Computed values

FeCm2SbO7 [No. 74]
functional: HSE
theoretical minimum direct band gap: 3.40 eV
theoretical fundamental gap including spin–orbit effects: 2.90 eV